BaF2 (P-62m) by r2SCAN meta-GGA -> energy difference ΔE with respect to the fluorite structure 23.58 meV/atom